First-principles data

Formula & Case & Functional & Remark & Ruthenium 3d5/2 core-electron binding energy shift (ΔCEBE) from the same level in the substrate [eV] \\
\hline
bare RuAl (110) substrate & surface Ru atom (bonded to 6 Al and 4 Ru, and to Br of the adsorbate; 0.1 Å above the adsorbate-free surface's top heavy atom; one of 5 alike) beside reacted TiBr4 (split into Br3Ti (on Al and Ru) and Br (on Ru)), coverage 1.00 × 10¹⁴ cm⁻² & PBEsol ΔSCF on r2SCAN+rVV10 geometries & its lab check passed, but had no case like this; other products may be lower & 0.05 \\